Calculated properties

When HfO2 with the monoclinic P21/c structure and dual cation substitution by La (6.25%) and Ta (6.25%) (clamped to the polar phase's (001) plane at 0% biaxial strain, in its own lowest orientation, one quasi-random Hf28La2Ta2O64 cell) is calculated with r²SCAN+rVV10, the average in-plane normal stress, (σ_1 + σ_2)/2, tension positive is -0.8 GPa.